First-principles data

Calculations on strontium cerate in R3c with r2SCAN meta-GGA yield a density of 5.63 g/cm³, an energy above competing phases of 37 meV/atom and a cohesive energy of 6.27 eV/atom. Experiment gives SrCeO3 (perovskite, Pnma) a density of 5.854 g/cm³ (from unit-cell volume).
Calculations on C$_3$Ta$_2$Ti in P$\bar{3}$m1 with r2SCAN meta-GGA yield a density of 11.42 g/cm³, an energy above competing phases of 21 meV/atom, a cohesive energy of 8.04 eV/atom and a states at Fermi level of 0.29 per eV per atom.
Calculations on La2Rh6B in Fm-3m with r2SCAN meta-GGA yield a density of 10.33 g/cm³, an energy above competing phases of 34 meV/atom, a cohesive energy of 5.81 eV/atom and a states at Fermi level of 0.81 per eV per atom.
Calculations on Sn$_6$Te$_5$ in C2/m with r2SCAN+rVV10 yield a density of 6.57 g/cm³, an energy above competing phases of 139 meV/atom, a cohesive energy of 3.15 eV/atom and a states at Fermi level of 0.37 per eV per atom.
With r2SCAN meta-GGA, we obtain for the neodymium palladium selenide NdPd₃Se₄ in Pm3̄n a density of 7.40 g/cm³, an energy above competing phases of 7 meV/atom and a states at Fermi level of 0.40 per eV per atom.
With r2SCAN+D4, we obtain for alpha-molybdenum(VI) oxide a density of 4.76 g/cm³ and an energy above competing phases of 26 meV/atom. When it is measured, the density is 4.6 g/cm³ (orthorhombic).
Calculations on orthorhombic GdO$_3$V with r2SCAN meta-GGA yield a density of 7.40 g/cm³, an energy above competing phases of -64 meV/atom and a cohesive energy of 6.69 eV/atom. In the lab, it shows a density of 7.41 g/cm³ (perovskite, from unit-cell volume).
Calculations on AlCOSc in P6$_3$mc with rev-vdW-DF2 yield a density of 3.57 g/cm³.
Calculations on O$_4$SnZr in P2/c with r2SCAN+rVV10 yield a density of 6.26 g/cm³, an energy above competing phases of 43 meV/atom and a cohesive energy of 6.31 eV/atom.
With r2SCAN meta-GGA, we obtain for As$_2$BKO$_8$Sr in Cc a density of 3.54 g/cm³, an energy above competing phases of 5 meV/atom and a cohesive energy of 4.99 eV/atom.
With r2SCAN meta-GGA, we obtain for Cu$_9$Ga$_2$La in I4$_1$/amd a density of 8.36 g/cm³, an energy above competing phases of 35 meV/atom, a cohesive energy of 3.89 eV/atom and a states at Fermi level of 0.46 per eV per atom.
With r2SCAN+rVV10, we obtain for Al$_2$SiTe in P$\bar{3}$m1 a density of 3.35 g/cm³, an energy above competing phases of 59 meV/atom and a cohesive energy of 3.86 eV/atom.
Calculations on CuGaHg$_2$S$_4$ in I$\bar{4}$ with r2SCAN meta-GGA yield a density of 6.26 g/cm³, an energy above competing phases of 17 meV/atom and a cohesive energy of 2.89 eV/atom.
With r2SCAN meta-GGA, we obtain for AlPSeZn in R3m a density of 3.91 g/cm³, an energy above competing phases of 9 meV/atom and a cohesive energy of 3.53 eV/atom.
With r2SCAN meta-GGA, we obtain for HPS$_2$ in Pna2$_1$ a density of 1.86 g/cm³, an energy above competing phases of 30 meV/atom and a cohesive energy of 3.08 eV/atom.
Calculations on palladium triphosphide in Im$\bar{3}$ with r2SCAN meta-GGA yield a density of 4.84 g/cm³, an energy above competing phases of 81 meV/atom, a cohesive energy of 3.86 eV/atom and a states at Fermi level of 0.48 per eV per atom. Experimentally, it has a density of 5.787 g/cm³ (x-ray).
Calculations on pyrochlore bismuth stannate in Fd$\bar{3}$m with r2SCAN meta-GGA yield a density of 8.50 g/cm³, an energy above competing phases of 22 meV/atom and a cohesive energy of 4.43 eV/atom.
Calculations on In$_3$Sb$_2$Te in Immm with r2SCAN+rVV10 yield a density of 7.02 g/cm³, an energy above competing phases of 88 meV/atom, a cohesive energy of 2.86 eV/atom and a states at Fermi level of 0.38 per eV per atom.
With r2SCAN meta-GGA, we obtain for Ba2Cu2O3 in C2/m a density of 5.05 g/cm³, an energy above competing phases of 41 meV/atom and a cohesive energy of 4.75 eV/atom.
With r2SCAN meta-GGA, we obtain for orthorhombic FeMnP in Pnma a density of 6.78 g/cm³, an energy above competing phases of 36 meV/atom, a cohesive energy of 4.26 eV/atom and a states at Fermi level of 0.19 per eV per atom.
With r2SCAN meta-GGA, we obtain for CaO$_6$ReSr$_2$ in P2$_1$/c a density of 6.01 g/cm³, an energy above competing phases of -19 meV/atom, a cohesive energy of 5.78 eV/atom and a states at Fermi level of 0.12 per eV per atom.
Calculations on Al$_2$GeMo$_3$Si$_3$ in C2 with r2SCAN+rVV10 yield a density of 6.53 g/cm³, an energy above competing phases of 22 meV/atom, a cohesive energy of 5.27 eV/atom and a states at Fermi level of 0.52 per eV per atom.
With r2SCAN+rVV10, we obtain for La$_3$NSb$_3$ in C2/m a density of 6.49 g/cm³, an energy above competing phases of 43 meV/atom, a cohesive energy of 5.02 eV/atom and a states at Fermi level of 0.29 per eV per atom.
With r2SCAN+rVV10, we obtain for GaLiSTe in I2$_1$2$_1$2$_1$ a density of 4.08 g/cm³, an energy above competing phases of 33 meV/atom and a cohesive energy of 3.48 eV/atom.
Calculations on Gd2Ni2Cl in P-6m2 with r2SCAN+rVV10 yield a density of 7.38 g/cm³, an energy above competing phases of 22 meV/atom, a cohesive energy of 4.88 eV/atom and a states at Fermi level of 0.81 per eV per atom.
Calculations on SiSr$_2$Zn$_3$ in Fmmm with r2SCAN+rVV10 yield a density of 4.60 g/cm³, an energy above competing phases of 37 meV/atom, a cohesive energy of 2.63 eV/atom and a states at Fermi level of 0.41 per eV per atom.
With r2SCAN meta-GGA, we obtain for AgAlS$_4$Zn$_2$ in I$\bar{4}$ a density of 4.01 g/cm³ and a cohesive energy of 3.58 eV/atom.
With r2SCAN meta-GGA, we obtain for V(PO4)F in C2/c a density of 3.38 g/cm³, an energy above competing phases of 1 meV/atom and a cohesive energy of 5.50 eV/atom.
Calculations on Cu$_2$In$_2$S$_6$Si in Cc with r2SCAN meta-GGA yield a density of 4.19 g/cm³, an energy above competing phases of 47 meV/atom and a cohesive energy of 3.81 eV/atom. In experiments on Cu2In2S6Si (monoclinic), the density is 4.2342 g/cm³ (X-ray density).
Calculations on AgBaO$_8$S$_2$ in C2/m with r2SCAN meta-GGA yield a density of 4.01 g/cm³, an energy above competing phases of 41 meV/atom and a cohesive energy of 4.46 eV/atom.
Calculations on Ni$_2$Sc$_7$Te$_2$ in Imm2 with r2SCAN meta-GGA yield a density of 4.81 g/cm³, an energy above competing phases of 4 meV/atom, a cohesive energy of 4.50 eV/atom and a states at Fermi level of 0.74 per eV per atom.
Calculations on 1T-niobium ditelluride in P$\bar{3}$m1 with r2SCAN+rVV10 yield a density of 7.09 g/cm³, an energy above competing phases of 33 meV/atom, a cohesive energy of 4.44 eV/atom and a states at Fermi level of 0.57 per eV per atom. In experiments on NbTe2 (C2/m), the density is 7.6 g/cm³.